Compound; Space group; Case; Theory; Result
tetragonal Zn₂LaMg₂; I4/mmm; biaxial ε∥ = -3%, (110) plane; DFT (PBEsol); softest optical mode frequency at q = 0 (negative if unstable) 92.36 cm-1
rhombohedral Ga₂TeS; R3m; -; DFT (PBEsol); softest optical mode frequency at q = 0 (negative if unstable) 80.25 cm-1
Ta8MnMo; P-1; at 2.5 GPa; MACE-MPA-0 (machine-learned potential); softest optical mode frequency at q = 0 (negative if unstable) 100.6 cm-1
orthorhombic Zn₂BaO₃; Immm; -; DFT (PBEsol); "softest optical mode frequency at q = 0 (negative if unstable) 86.76 cm-1; ⟨ε∞⟩ 4.887; long-wavelength refractive index n∞ averaged over polarisation directions 2.211"
infinite-layer NiLaO₂; -; biaxial ε∥ = -2%, (100) plane; SevenNet-0 (machine-learned potential); softest optical mode frequency at q = 0 (negative if unstable) -113.5 cm-1
trigonal Pd₂Pt; P-3m1; biaxial ε∥ = +3%, (0001) plane; optB88-vdW; softest optical mode frequency at q = 0 (negative if unstable) 83.61 cm-1
LaPtAl4Ge2; R-3m; -; r2SCAN meta-GGA; softest optical mode frequency at q = 0 (negative if unstable) 64.73 cm-1
Cr3Si-type SnMo₃; -; biaxial ε∥ = -1%, (001) plane; HISS; softest optical mode frequency at q = 0 (negative if unstable) 110.9 cm-1
tetragonal In₃Zr; I4/mmm; -; PET-MAD-S 1.6 (machine-learned potential); softest optical mode frequency at q = 0 (negative if unstable) 86.38 cm-1
LaCo3Pd2; Cmmm; -3% uniaxial strain along [010], other dimensions held; DFT (PBEsol); softest optical mode frequency at q = 0 (negative if unstable) 69.13 cm-1
MgTiNi2; Fm-3m; -; DFT (PBEsol); "softest optical mode frequency at q = 0 (negative if unstable) 139.2 cm-1; electronic mean free path ℓ at 300 K 4.564 nm"
CdPtNiPb; F-43m; -; DFT-LDA; softest optical mode frequency at q = 0 (negative if unstable) 84.01 cm-1
YCuP; P-62m; -; PET-OMat-S (machine-learned potential); softest optical mode frequency at q = 0 (negative if unstable) 57.12 cm-1
tetragonal In₄CuNi; P4/mmm; 1.5 GPa; PET-MAD-S 1.6 (machine-learned potential); softest optical mode frequency at q = 0 (negative if unstable) 69.83 cm-1
tetragonal zircon BiVO4; I41/amd; +1.5% biaxial strain in the (001) plane; PET-OMAD-S (machine-learned potential); softest optical mode frequency at q = 0 (negative if unstable) 69.30 cm-1
cubic CaSr₃O₄; Pm-3m; uniaxial strain ε = +0.5% along [001]; r2SCAN meta-GGA; softest optical mode frequency at q = 0 (negative if unstable) 88.03 cm-1